Relaxed structures from a DFT study of the aqueous cleavage of the Si-N bond of SiF3-NHSiH3 (a cluster model of silicon nitride) by acid hydrolysis with H3O⁺; 2 further explicit waters

They can include metastable forms and fragments. Learned potentials proposed many of the starting structures.

The reactants' complex (3 F, 11 H, 1 N, 3 O and 2 Si atoms, charge +1, singlet), relaxed in B3LYP-D4 in a continuum of water:
20
pbc="F F F"
F 0.21 -2.393 -0.983
Si -0.711 -1.211 -1.545
F 0.163 -0.48 -2.654
F -1.885 -1.982 -2.297
N -1.249 -0.139 -0.396
Si -2.367 -0.378 0.925
O 1.715 -1.174 1.455
O 0.45 2.303 -0.444
O 2.387 0.682 -0.102
H -0.764 0.772 -0.41
H -1.673 -0.205 2.224
H -2.879 -1.762 0.802
H -3.483 0.594 0.844
H 2.09 -0.076 0.561
H 0.997 -0.911 2.055
H 1.358 -1.918 0.942
H 0.505 2.798 -1.279
H 0.343 2.972 0.252
H 3.164 1.136 0.271
H 1.629 1.372 -0.22

The products' complex (3 F, 11 H, 1 N, 3 O and 2 Si atoms, charge +1, singlet), relaxed in B3LYP-D4 in a continuum of water:
20
pbc="F F F"
F 3.471 -1.111 0.879
Si 2.836 0.341 0.777
F 3.559 1.231 1.878
F 3.295 0.936 -0.625
N -0.82 -1.492 -0.064
Si -0.035 -1.224 -1.703
O -2.753 0.546 0.265
O -0.502 2.038 0.848
O 1.269 0.247 0.946
H -1.654 -0.871 0.07
H -0.897 -1.93 -2.668
H -0.024 0.234 -1.901
H 1.314 -1.808 -1.6
H -3.267 0.79 -0.522
H -1.344 1.577 0.614
H -3.403 0.482 0.983
H -1.118 -2.463 0.099
H 0.583 1.026 0.9
H -0.156 -1.234 0.685
H -0.352 2.684 0.14

An intermediate (3 F, 11 H, 1 N, 3 O and 2 Si atoms, charge +1, singlet), relaxed in B3LYP-D4 in a continuum of water:
20
pbc="F F F"
F 1.693 -1.4 0.982
Si 0.31 -0.738 0.374
F -0.679 -1.872 1.075
F 1.105 0.424 -0.503
N 0.117 0.419 1.874
Si 0.972 2.033 1.835
O 0.423 -1.808 -1.152
O -0.767 -0.255 -2.929
O -1.264 0.041 -0.346
H -0.884 0.582 2.052
H 2.405 1.764 1.626
H 0.729 2.64 3.16
H 0.354 2.829 0.762
H 0.078 -1.383 -1.992
H 0.432 -0.105 2.703
H 0.041 -2.703 -1.092
H -1.454 -0.602 -3.522
H -0.262 0.391 -3.451
H -1.249 0.143 -1.341
H -2.102 -0.399 -0.115

An intermediate (3 F, 11 H, 1 N, 3 O and 2 Si atoms, charge +1, singlet), relaxed in B3LYP-D4 in a continuum of water:
20
pbc="F F F"
F -0.794 -1.061 -3.303
Si -0.927 -0.577 -1.717
F -1.437 -2.046 -1.246
F -2.059 0.531 -2.099
N -1.144 0.001 0.128
Si -1.101 1.784 0.493
O 0.88 -1.126 2.099
O 2.38 -0.155 0.321
O 0.684 -0.162 -1.61
H -0.465 -0.493 0.734
H -0.154 2.413 -0.445
H -2.476 2.284 0.315
H -0.647 1.923 1.892
H 1.02 -2.073 2.26
H -2.054 -0.363 0.442
H 0.892 -0.702 2.973
H 1.836 -0.544 1.121
H 2.643 0.758 0.542
H 1.191 -0.276 -2.431
H 1.731 -0.117 -0.469

The reactants' complex (3 F, 11 H, 1 N, 3 O and 2 Si atoms, charge +1, singlet), relaxed in B3LYP-D4 in a continuum of water:
20
pbc="F F F"
F 2.553 0.91 -0.392
Si 1.262 1.803 -0.271
F 1.15 2.729 -1.541
F 1.374 2.711 1.01
N -0.144 0.786 -0.149
Si -1.825 1.453 -0.521
O 0.283 -1.568 -1.497
O 0.423 -2.76 1.051
O -0.029 -0.372 2.194
H 0.007 -0.088 -0.748
H -1.915 1.514 -1.99
H -1.865 2.784 0.113
H -2.752 0.484 0.087
H -0.155 0.344 0.875
H -0.445 -1.871 -2.066
H 1.073 -1.583 -2.062
H 1.304 -3.133 1.211
H 0.439 -2.45 0.119
H -0.865 -0.383 2.687
H 0.129 -1.31 1.893

An intermediate (3 F, 11 H, 1 N, 3 O and 2 Si atoms, charge +1, singlet), relaxed in B3LYP-D4 in a continuum of water:
20
pbc="F F F"
F -0.622 1.61 1.407
Si 0.764 1.278 0.64
F 1.633 2.569 0.203
F 1.605 1.052 2.053
N 1.057 -0.322 0.048
Si 2.281 -1.394 0.749
O -2.504 0.226 -1.249
O -1.334 -1.616 0.075
O -0.203 1.616 -1.018
H 1.022 -0.393 -0.973
H 2.36 -2.559 -0.163
H 3.609 -0.746 0.839
H 1.838 -1.833 2.089
H -2.787 -0.012 -2.149
H -3.274 0.648 -0.83
H -1.92 -0.942 -0.444
H -1.705 -1.723 0.972
H -0.411 -1.17 0.159
H -0.326 2.551 -1.258
H -1.082 1.161 -1.151

An intermediate (3 F, 11 H, 1 N, 3 O and 2 Si atoms, charge +1, singlet), relaxed in B3LYP-D4 in a continuum of water:
20
pbc="F F F"
F 0.237 0.688 -2.705
Si 0.283 -0.368 -1.48
F -0.643 -1.473 -2.283
F 1.54 -1.389 -1.381
N 1.38 0.91 -0.511
Si 2.336 0.335 0.941
O -0.665 1.156 1.786
O -0.865 -0.275 -0.244
O -3.008 -1.493 -0.156
H 0.819 1.738 -0.262
H 3.61 -0.17 0.397
H 1.553 -0.727 1.596
H 2.54 1.505 1.815
H 2.053 1.276 -1.199
H -0.85 0.663 2.602
H -1.273 1.915 1.791
H -0.819 0.333 0.614
H -1.787 -0.832 -0.255
H -2.882 -2.457 -0.123
H -3.558 -1.334 -0.942
